{"compound": "missing O atom with 2 H atoms added, near the boundary of amorphous ZrO₂ on amorphous SiO₂", "system": "distance from interface 1 into the amorphous ZrO₂: 1.2 Å", "method": "DFT (r2SCAN)", "remark": "one site in one model; the same calculation in HSE06 missed its lab check", "thermodynamic charge-state transition energy (+2/0) measured from the valence band top of amorphous ZrO₂ [eV]": 2.73}
{"compound": "missing O atom near the interface of amorphous ZrO₂ with amorphous Al₂O₃", "system": "distance from interface 1 into the amorphous Al₂O₃: 5.2 Å", "method": "hybrid DFT (HSE06)", "remark": "one site in one model; a metastable level; this method missed its lab check", "thermodynamic charge-state transition energy (+1/0) measured from the valence band top of amorphous ZrO₂ [eV]": 2.37}